Relaxed structures from a DFT study of Hf(CH3O)(CH3) adsorbed on Hf/N-terminated HfN(100)

They can include metastable forms and reference structures, such as a clean host or a free molecule. Learned potentials proposed many of the starting structures, and made any amorphous part.

A slab (C2H6Hf41N40O), relaxed in rev-vdW-DF2 with the first 40 atoms held:
90
Lattice="10.1277 0 0 0 10.1277 0 0 0 25" pbc="T T F"
N 0.01 0 6
Hf 5.074 0 6
N 3.048 1.013 6
Hf 8.112 1.013 6
Hf 1.023 2.026 6
N 6.087 2.026 6
Hf 4.061 3.038 6
N 9.125 3.038 6
N 2.035 4.051 6
Hf 7.099 4.051 6
Hf 0.01 5.064 6
N 5.074 5.064 6
Hf 3.048 6.077 6
N 8.112 6.077 6
N 1.023 7.089 6
Hf 6.087 7.089 6
N 4.061 8.102 6
Hf 9.125 8.102 6
Hf 2.035 9.115 6
N 7.099 9.115 6
Hf 0.01 0 8.265
N 5.074 0 8.265
Hf 3.048 1.013 8.265
N 8.112 1.013 8.265
N 1.023 2.026 8.265
Hf 6.087 2.026 8.265
N 4.061 3.038 8.265
Hf 9.125 3.038 8.265
Hf 2.035 4.051 8.265
N 7.099 4.051 8.265
N 0.01 5.064 8.265
Hf 5.074 5.064 8.265
N 3.048 6.077 8.265
Hf 8.112 6.077 8.265
Hf 1.023 7.089 8.265
N 6.087 7.089 8.265
Hf 4.061 8.102 8.265
N 9.125 8.102 8.265
N 2.035 9.115 8.265
Hf 7.099 9.115 8.265
Hf 8.105 0.994 10.531
Hf 1.026 2.025 10.516
Hf 4.071 3.057 10.531
Hf 7.088 4.076 10.526
Hf 0 5.07 10.517
Hf 3.075 6.078 10.527
Hf 9.101 8.097 10.522
Hf 2.044 9.108 10.518
N 7.098 9.117 10.548
Hf 5.081 10.105 10.521
N 3.056 1.015 10.56
N 6.087 2.025 10.552
N 9.12 3.036 10.559
N 2.033 4.054 10.556
N 5.078 5.068 10.551
N 8.112 6.08 10.56
N 1.023 7.088 10.562
Hf 6.089 7.09 10.626
N 4.063 8.099 10.563
N 0.012 10.124 10.556
Hf 0.025 0 12.702
Hf 3.042 1.028 12.707
Hf 6.089 2.026 12.692
Hf 9.131 3.02 12.706
Hf 2.024 4.05 12.703
Hf 1.022 7.089 12.704
N 5.063 0.021 12.798
N 8.123 1.031 12.849
N 1.023 2.025 12.843
N 4.051 3.018 12.844
N 7.114 4.022 12.808
Hf 5.049 5.015 12.827
Hf 8.173 6.037 12.796
N 3.021 6.069 12.81
N 6.091 7.1 12.815
Hf 3.993 8.128 12.792
N 9.151 8.109 12.8
Hf 7.13 9.163 12.812
N 0.024 5.054 12.854
N 2.023 9.123 12.856
Hf 6.104 7.081 14.867
O 6.955 8.959 15.043
H 4.615 4.133 15.318
C 5.104 5.119 15.352
H 8.072 0.389 15.838
H 6.3 0.664 15.771
H 6.05 4.96 15.94
H 4.427 5.765 15.973
C 7.086 10.036 15.959
H 6.985 9.678 16.996

A slab (C2H6Hf41N40O), relaxed in rev-vdW-DF2 with the first 40 atoms held:
90
Lattice="10.1277 0 0 0 10.1277 0 0 0 25" pbc="T T F"
N 0.01 0 6
Hf 5.074 0 6
N 3.048 1.013 6
Hf 8.112 1.013 6
Hf 1.023 2.026 6
N 6.087 2.026 6
Hf 4.061 3.038 6
N 9.125 3.038 6
N 2.035 4.051 6
Hf 7.099 4.051 6
Hf 0.01 5.064 6
N 5.074 5.064 6
Hf 3.048 6.077 6
N 8.112 6.077 6
N 1.023 7.089 6
Hf 6.087 7.089 6
N 4.061 8.102 6
Hf 9.125 8.102 6
Hf 2.035 9.115 6
N 7.099 9.115 6
Hf 0.01 0 8.265
N 5.074 0 8.265
Hf 3.048 1.013 8.265
N 8.112 1.013 8.265
N 1.023 2.026 8.265
Hf 6.087 2.026 8.265
N 4.061 3.038 8.265
Hf 9.125 3.038 8.265
Hf 2.035 4.051 8.265
N 7.099 4.051 8.265
N 0.01 5.064 8.265
Hf 5.074 5.064 8.265
N 3.048 6.077 8.265
Hf 8.112 6.077 8.265
Hf 1.023 7.089 8.265
N 6.087 7.089 8.265
Hf 4.061 8.102 8.265
N 9.125 8.102 8.265
N 2.035 9.115 8.265
Hf 7.099 9.115 8.265
Hf 5.071 0.027 10.527
Hf 8.092 1.022 10.529
Hf 1.046 2.032 10.521
N 2.034 4.05 10.548
Hf 7.075 4.04 10.525
Hf 0.028 5.055 10.532
Hf 3.052 6.052 10.522
Hf 6.081 7.08 10.517
Hf 9.125 8.102 10.517
Hf 2.043 9.123 10.519
N 0.007 0.006 10.56
N 3.05 1.014 10.561
N 6.083 2.029 10.552
Hf 4.059 3.038 10.627
N 9.125 3.037 10.553
N 5.07 5.063 10.563
N 8.114 6.07 10.559
N 1.027 7.091 10.554
N 4.062 8.101 10.562
N 7.097 9.113 10.556
Hf 9.124 3.039 12.694
Hf 8.131 6.082 12.705
Hf 1.02 7.102 12.7
Hf 4.062 8.102 12.705
Hf 7.1 9.101 12.702
Hf 10.122 10.121 12.706
Hf 3.019 0.946 12.796
N 8.131 1.002 12.843
N 0.998 2.013 12.798
Hf 6.134 1.999 12.827
N 4.051 3.043 12.815
Hf 1.984 4.074 12.812
N 7.126 4.064 12.806
Hf 5.116 5.124 12.792
N 3.042 6.099 12.802
N 9.126 8.101 12.844
N 5.081 10.098 12.811
N 10.119 5.074 12.85
N 6.096 7.101 12.854
N 2.026 9.1 12.855
Hf 4.054 3.024 14.868
O 2.241 4.003 15.043
H 7.019 1.571 15.326
C 6.033 2.06 15.352
H 0.396 4.515 15.845
H 1.611 5.832 15.804
H 5.376 1.369 15.948
H 6.18 2.992 15.962
C 1.466 4.748 15.971
H 1.767 4.511 17.005

A slab (C2H6Hf41N40O), relaxed in rev-vdW-DF2 with the first 40 atoms held:
90
Lattice="10.1277 0 0 0 10.1277 0 0 0 25" pbc="T T F"
N 0.01 0 6
Hf 5.074 0 6
N 3.048 1.013 6
Hf 8.112 1.013 6
Hf 1.023 2.026 6
N 6.087 2.026 6
Hf 4.061 3.038 6
N 9.125 3.038 6
N 2.035 4.051 6
Hf 7.099 4.051 6
Hf 0.01 5.064 6
N 5.074 5.064 6
Hf 3.048 6.077 6
N 8.112 6.077 6
N 1.023 7.089 6
Hf 6.087 7.089 6
N 4.061 8.102 6
Hf 9.125 8.102 6
Hf 2.035 9.115 6
N 7.099 9.115 6
Hf 0.01 0 8.265
N 5.074 0 8.265
Hf 3.048 1.013 8.265
N 8.112 1.013 8.265
N 1.023 2.026 8.265
Hf 6.087 2.026 8.265
N 4.061 3.038 8.265
Hf 9.125 3.038 8.265
Hf 2.035 4.051 8.265
N 7.099 4.051 8.265
N 0.01 5.064 8.265
Hf 5.074 5.064 8.265
N 3.048 6.077 8.265
Hf 8.112 6.077 8.265
Hf 1.023 7.089 8.265
N 6.087 7.089 8.265
Hf 4.061 8.102 8.265
N 9.125 8.102 8.265
N 2.035 9.115 8.265
Hf 7.099 9.115 8.265
Hf 5.073 0.027 10.527
Hf 8.094 1.023 10.531
Hf 1.045 2.032 10.521
N 2.034 4.049 10.548
Hf 7.075 4.04 10.527
Hf 0.029 5.056 10.531
Hf 3.054 6.052 10.522
Hf 6.08 7.08 10.517
Hf 9.125 8.105 10.516
Hf 2.042 9.123 10.518
N 0.008 0.007 10.56
N 3.051 1.014 10.563
N 6.083 2.029 10.551
Hf 4.06 3.041 10.626
N 9.126 3.038 10.551
N 5.071 5.064 10.56
N 8.114 6.071 10.559
N 1.027 7.091 10.556
N 4.063 8.103 10.562
N 7.096 9.112 10.556
Hf 9.124 3.04 12.691
Hf 8.131 6.083 12.706
Hf 1.022 7.104 12.702
Hf 4.062 8.101 12.704
Hf 7.1 9.103 12.703
Hf 10.122 10.121 12.707
Hf 3.022 0.944 12.792
N 8.132 1.003 12.844
N 1.001 2.014 12.798
Hf 6.135 2.001 12.827
N 4.051 3.042 12.815
Hf 1.988 4.082 12.812
N 7.128 4.066 12.808
Hf 5.113 5.125 12.796
N 10.119 5.074 12.849
N 3.041 6.103 12.801
N 9.126 8.103 12.843
N 5.081 10.1 12.81
N 6.097 7.103 12.854
N 2.027 9.103 12.856
Hf 4.07 3.056 14.867
O 2.187 3.897 15.043
H 7.014 1.56 15.318
C 6.03 2.052 15.352
H 0.373 3.172 15.753
H 0.582 4.953 15.83
H 6.191 2.996 15.942
C 1.098 3.985 15.95
H 5.383 1.375 15.972
H 1.451 3.892 16.99
